Computed values

[TASK] nitrogen dangling bond with three Ga neighbours plus an added Cl atom, near the interface of Si₃N₄ grown on the polar faces of Al₀.₂₅Ga₀.₇₅N, 1.0 Å into the Al₀.₂₅Ga₀.₇₅N from its (0001̄) nitrogen-face interface with Si₃N₄ (interface 2) (remark: one site in one model; a metastable level in HSE06; a lower structure may be missing; the passivant also bonds to other atoms; the passivant doesn't stay bonded at the defect; the defect moves or rebonds away from this site; the same calculation in HSE06 missed its lab check): transition level above valence band of Al0.25Ga0.75N (0/-1) = 1.66 eV
[r2SCAN] H_i near the SiO₂/Al₀.₂₅Ga₀.₇₅N interface, both polar faces of Al₀.₂₅Ga₀.₇₅N, 0.0 Å into the amorphous SiO2 from interface 2, the N face, (000-1), of Al0.25Ga0.75N against SiO2, bonded to 1 O at charge +1, bonded to 1 N at charge -1 (remark: one site in one model; the H stays a proton, with its electrons on the stack's own atoms; its depth differs with its charge; the same calculation in HSE06 missed its lab check): transition level above valence band of Al0.25Ga0.75N (+1/-1) = 2.49 eV